DFT results

Compound	System	Method	Remark	Result
Si(001)-(2×1) surface terminated with hydrogen except at the reaction site	band of the symmetric Ge-H stretch of GeH3 bonded to Ge (one mode per cell) at the reacting site after the step Ge2H6(g) → Ge2H5* + H* (at the two atoms of one dimer (bare Si and bare Si)), 2.4 nm² supercell	rev-vdW-DF2	not checked against measurements; the product may have lower forms	infrared band strength per cell for out-of-plane polarisation 7.1 km/mol
α-cristobalite SiO2(101) with 4.9 single silanols per nm²	band of the Si-O stretch of OH bonded to Si (mixed with the motion of the slab's own bonds; bend of OH bonded to Si; the higher in wavenumber of 2 such; 5 modes per cell) at the reacting site after the step O-H* + HfCp2Cl2 → O-Hf(C5H5)2Cl* + HCl, 1.6 nm² cell	rev-vdW-DF2	not checked against measurements; the product may have lower forms	infrared band strength per cell for out-of-plane polarisation 110 km/mol
β-Si3N4(0001) with 6.0 NH2 and 6.0 NH per nm²	band of the antisymmetric Si-C stretch of CH3 bonded to Si (mixed with the rock of CH3 bonded to Si; 2 modes per cell) at the reacting site after the step N-H* + SiMe3Cl → N-SiMe3* + HCl, 1.5 nm² cell	DFT-PBEsol	not checked against measurements; the product may have lower forms; less sure, as it couples to atoms that were held	infrared band strength per cell for out-of-plane polarisation 4.7 km/mol
amorphous InGaZnO4 surface with 6.9 OH groups per nm²	band of the Si-H stretch of SiH3 bonded to O (the 2nd highest in wavenumber of 3 such; one mode per cell) at the reacting site before the step O-SiH3* + H2O → O-SiH2(OH)* + H2 (earlier: SiH3(NiPr2) binds at O-H and loses NiPr2 as HNiPr2), 1.2 nm² supercell	DFT-PBEsol	not checked against measurements; one small patch, and a learned potential made the glass; rough, from few k-points	per-cell infrared absorption intensity summed over x and y in the surface plane 56 km/mol
(-111) facet of monoclinic HfO2 hydroxylated to 2.3 terminal and 2.3 bridging OH sites per nm²	band of the bend of OH bonded to two Hf (the higher in wavenumber of 2 such; one mode per cell) at the reacting site after the step O-H* + MoF6 → O-MoF5* + HF, 1.3 nm² supercell	rev-vdW-DF2	not checked against measurements; other bonds also changed, which the equation doesn't show; the product may have lower forms	infrared band strength per cell for out-of-plane polarisation 1.7 km/mol